Computed values

Q: What does PBE+D3(BJ) give for the (110) surface of zinc-blende cadmium(II) telluride (4.7-Å-thick slab) (remark: doubtful: it includes the strain energy of another functional's geometry)?
A: The surface energy per unit area is 0.32 J/m².

Q: What does r2SCAN+rVV10 give for the (0001) surface of hexagonal Al3Lu (P63/mmc) (9.2-Å-thick slab) (remark: doubtful: it includes the strain energy of another functional's geometry)?
A: The surface energy per unit area is 1.53 J/m².

Q: What does PET-OMat-S (machine-learned potential) give for the (11-20) surface of CoNi (R-3m) (3.7 Å film)?
A: The surface energy per unit area is 2.45 J/m².

Task: estimate the PET-MAD-S 1.6 (machine-learned potential) result for the (11-20) surface of trigonal AlIn3N4 (P3m1) (8.6-Å-thick slab).
Answer: surface energy per unit area 1.40 J/m²

Task: estimate the PET-MAD-S 1.6 (machine-learned potential) result for the (100) surface of Ti4CN (Cmmm) (3.5 Å film).
Answer: surface energy per unit area 2.64 J/m²

Task: estimate the MACE-MPA-0 (machine-learned potential) result for the (100) surface of monoclinic MoWSi4 (C2/m) (7.8-Å-thick slab).
Answer: surface energy per unit area 2.31 J/m²

Q: What does DFT-PBEsol give for the (010) surface of cotunnite (lead dichloride) (Pnma) (9.0-Å-thick slab)?
A: The surface energy per unit area is 0.14 J/m².

Q: What does DFT (LDA) give for the (010) surface of orthorhombic iron tetraboride (13.2-Å-thick slab) (remark: doubtful: it includes the strain energy of another functional's geometry)?
A: The surface energy per unit area is 4.06 J/m².

Task: estimate the DFT-r2SCAN result for the (110) surface of stishovite (silicon dioxide) (P42/mnm) (5.9-Å-thick slab).
Answer: surface energy per unit area 1.10 J/m²
Experiment gives SiO2 (phase not stated) a mean surface energy of 0.2577 J/m² (powder, filler surface in air, sum of dispersion and polar components, gravimetric wetting measurement).

Q: What does DFT-PBEsol give for the (110) surface of TiNbRu2 (Fm-3m) (6.6 Å film)?
A: The surface energy per unit area is 2.45 J/m².

Task: estimate the MACE-MPA-0 (machine-learned potential) result for the (100) surface of LaRhGe3 (I4mm) (8.9 Å film).
Answer: surface energy per unit area 0.93 J/m²

Q: What does PET-OMAD-S (machine-learned potential) give for the (11-20) surface of YLuO3 (P-3m1) (5.4 Å film)?
A: The surface energy per unit area is 1.36 J/m².